Calculated properties

1. pristine monoclinic ZrO2(-111), surface Zr atom (bonded to H and 6 O; 0.8 Å below the adsorbate-free surface's top heavy atom) beside reacted SiH4 (split into SiH3 (on O) and H (on Zr)), at a coverage of 0.75/nm²: PBEsol ΔSCF on r2SCAN+rVV10 geometries (remark: its lab check passed, but had no case like this; other products may be lower; less sure for a transition metal in a compound) zirconium 3d5/2 core-electron binding energy shift (ΔCEBE) from the same level in the substrate -0.51 eV
2. SiO2(101) (α-cristobalite, single SiOH: 4.9 nm⁻²), Zr atom (in C6H18N3Zr; bonded to 3 N, and to 2 O of the surface) of the adsorbed product of the step O-H* + Zr(NMe2)4 → O-Zr(NMe2)3* + HNMe2, at a coverage of 0.61/nm²: HSE06 ΔSCF on r2SCAN+rVV10 geometries (remark: not checked against measurements; the product may have lower forms; less sure for a transition metal in a compound) core-level Zr 3d5/2 binding-energy shift (relative to Zr bonded to 4 N in gaseous Zr(NMe2)4) 0.96 eV